SnNbS4 [P2/m] by PBE => density of states within about 0.2 eV of the Fermi level 0.437 states/eV per atom